- InPtMg (110) surface (F4̄3m), thickness t = 13.4 Å: r2SCAN mean distance to the nearest neighbour 2.687 Å, distance between the film's outermost nuclei 11.16 Å, shortest distance between two atoms 2.638 Å
- InO (indium(II) oxide) (I4/mmm): HSE06 calculated band gap 1.62 eV
- Bi₅InMg₆ (P1̄): r2SCAN volume 27.5 Å³ per atom
- ordered Sn₀.₂Si₀.₈ (Imma), neutral silicon self-interstitial, cell size N_atoms = 50: PBEsol0 (remark: doubtful) calculated widest gap near the Fermi level 0.558 eV, calculated gap between filled and empty levels 0.558 eV, net spin moment of the cell 0.000 μB
- La₈As₄PSe₃ (R3̄m): optB88-vdW density of states within about 0.4 eV of the Fermi level 0.383 states/eV per atom
- WLiNaO₄ (R3): PBEsol (remark: doubtful: the cell isn't fully relaxed) hole mass (harmonic mean over directions) 7.479 m_e, shear modulus (Hill average) 9.60 GPa, Young's modulus (Hill average) 26.31 GPa, highest zone-centre vibration of the computed cell 946.1 cm⁻¹, energy of mixing from Li2WO4 and Na2WO4 in the R-3 structure 1.226 meV/atom, Poisson's ratio (Hill average) 0.371
- Mg2CdZn3S6 (P31m): MACE-MPA-0 (machine-learned potential) bulk modulus 61 GPa
- ilmenite-type ZnSnO3 (R-3), As substituting for Sn, 1 in 8: PBEsol substitution energy 2.13 eV
- ReNb₃Se₈ (Cm): TASK density of states within about 0.4 eV of the Fermi level 0.386 states/eV per atom
- Al₂RhRu (110) surface (Fm3̄m), thickness t = 10.5 Å: LDA work function 5.00 eV
- Rh₃Ca₂P (R3̄m), nickel incorporated on the rhodium sublattice, substituted fraction x = 1/12: r2SCAN substitution energy 0.60 eV
- HfTi₂BaO₆ (Pmn2₁), rubidium incorporated on the barium sublattice, substituted fraction x = 1/4: PBEsol density of states within about 0.4 eV of the Fermi level 0.424 states/eV per atom, spin polarisation near the Fermi level 71.47 %, net spin moment of the cell 7 μB, largest spin moment on one atom 0.635 μB
- KP2BiSe6 (P21), neutral Bi-on-Se antisite (site 5 of 6), 40-atom cell, from the pure elements: LDA (remark: doubtful: it includes the strain energy of another functional's geometry) formation energy 1.26 eV
- AlAuS₂ (110) surface (P2/c), thickness t = 15.7 Å: r2SCAN+D4 ionization energy 6.42 eV
- Ti₆HfSiC₄ (P6̄m2), neutral vacant titanium site (site 2 of 3), 48-atom cell, μ_i = μ_i(pure element): PBEsol formation energy 5.00 eV
- CsZnInCl6 (P312), (11-20) surface, 9.7 Å film: r2SCAN surface energy 0.15 J/m²
- CaMg4La5 (P4/mmm), (110) surface, 11.1 Å film: HISS (remark: doubtful: it includes the strain energy of another functional's geometry) surface energy 0.81 J/m²
- WGe2 (I4/mmm): optB88-vdW density of states within about 0.4 eV of the Fermi level 0.308 states/eV per atom
- D022 TaPd3 (I4/mmm): WC density of states within about 0.4 eV of the Fermi level 0.399 states/eV per atom
- Ir2Pt (Cmcm): HSE06 density of states within about 0.2 eV of the Fermi level 0.856 states/eV per atom
- NbSnS2Se2 (P-3m1), neutral S-on-Se antisite, 24-atom cell: LDA density of states within about 0.4 eV of the Fermi level 0.323 states/eV per atom
- Co₃IrRu (010) surface (Imm2), thickness t = 5.3 Å: BEEF-vdW (remark: doubtful: it includes the strain energy of another functional's geometry) surface energy 2.69 J/m²
- ordered Sc₀.₅In₀.₅N (010) surface (Pmma), thickness t = 8.1 Å: PBEsol surface energy 2.14 J/m²
- ordered Hg₀.₂₅Zn₀.₇₅Se₀.₂₅Te₀.₇₅ (Amm2), aluminum incorporated on the zinc sublattice (next to 1 Se and 3 Te), substituted fraction x = 1/12: HSE06 calculated widest gap near the Fermi level 0.784 eV, calculated gap between filled and empty levels 0.000 eV